{"formula": "hafnium germanate", "sg": "No. 141", "case": "temperature: 300", "xc": "r2SCAN", "lattice thermal conductivity along the c axis at 300 K (BTE, r2SCAN) [W m⁻¹ K⁻¹]": 14.33, "lattice heat conductivity over linear thermal expansivity (λ_lat/α) at 300 K with the r2SCAN functional [MW/m]": 4.69}
{"formula": "Mg2VO3 (magnesium vanadium oxide)", "sg": "No. 71", "case": "temperature: 300, grain: 20", "xc": "r²SCAN+U", "Γ_4ph/Γ_total of heat-carrying phonons at 300 K (r2SCAN+U, BTE) [%]": 6.6, "r2SCAN+U BTE phonon MFP at 50% thermal conductivity accumulation at 300 K [nm]": 54.9}